First-principles data

| formula | functional | remark | result |
|---|---|---|---|
| Sr(001) on Ti-ended Ti2AlC(0001) (211 MAX structure) | r2SCAN+rVV10 | - | work of separation 1.68 J/m²; work of adhesion (at most twice the metal's surface energy) 0.84 J/m²; contact angle 0 degrees; spacing 3.00 Å |
| fluorite-type NiSi<sub>2</sub>(111) on antifluorite Rh<sub>2</sub>P(111) | r2SCAN+rVV10 | - | work of separation 2.93 J/m²; shortest distance across 2.50 Å; contact potential 0.09 eV |
| Sr<sub>5</sub>Ge<sub>3</sub>–GaAs(100) interface | DFT (r2SCAN) | - | interface energy -0.85 J/m² |
| I-42d SiO2(001) on Pnma Ca2Sn(100) | r2SCAN+rVV10 with HSE06 band edges | - | valence offset (film less substrate) -6.71 eV; conduction offset (film less substrate) 0.74 eV |
| NbN(100)–single-layer WSSe (Se side down) interface | r2SCAN+rVV10 | - | unrelaxed work of separation 0.748 J/m²; spacing 2.963 Å; work function of the contact 3.172 eV; change of vacuum level on adding the sheet 1.189 eV |
| SiC(111)B (F-43m)/orthorhombic InGaN<sub>2</sub>(100) [wurtzite (11-20)] heterostructure | r2SCAN+rVV10 with HSE06 band edges | - | valence offset (film less substrate) 0.55 eV; conduction offset (film less substrate) 1.18 eV |
| P63/mmc Ti2InN(0001) on Pcca BiGaO3(001) | r2SCAN+rVV10 | this method failed a lab check: work of separation | work of separation 2.88 J/m² |
| P-6m2 ZrTe(10-11) on C2/c Nb2O5(100) | r2SCAN+rVV10 | this method failed a lab check: work of separation | work of separation 2.30 J/m² |
| crystalline RhW/a-Al<sub>2</sub>O<sub>3</sub> gate stack, interfacial oxygen 7 nm⁻² | DFT (r2SCAN) | a learned potential made the glass | work function of the parted electrode 5.677 eV; unrelaxed work of separation 1.872 J/m² |
| cubic Fe(111)/rhombohedral TlErS<sub>2</sub>(0001) | r2SCAN+rVV10 with HSE06 band edges | this method failed a lab check: a barrier's change between two metals on one substrate; 4f levels left out | electron barrier 0.52 eV; hole barrier 1.29 eV |
| orthorhombic ScAlN<sub>2</sub>(110) on fcc Cu(110) | r2SCAN+rVV10 | this method missed its lab check | static permittivity of the film's bulk crystal along the normal 10.3; electronic permittivity of the film's bulk crystal along the normal 5.37 |
| amorphous SiO<sub>2</sub>/largely crystalline HfO<sub>2</sub> with a mixed oxide layer of 75% Y and 25% Ge | DFT (r2SCAN) | a learned potential made the glass | threshold shift -0.322 V; added thickness 2.603 Å; energy per cation from its crystalline oxide -0.008 eV |